DFT results

With r²SCAN, we obtain for ZnEu₂O₂BrCl (I4mm) a distance between the nearest zinc and oxygen atoms of 2.03 angstrom, a distance between the nearest europium and oxygen atoms of 2.58 angstrom, a distance between the nearest zinc and chlorine atoms of 2.69 angstrom and a distance between the nearest zinc and bromine atoms of 3.00 angstrom. With r2SCAN+rVV10, we obtain for BiY₂Cs₃Te₆ (C2/m) a distance between the nearest yttrium and tellurium atoms of 3.11 angstrom, a distance between the nearest bismuth and tellurium atoms of 3.15 angstrom and a distance between the nearest cesium and tellurium atoms of 3.76 angstrom.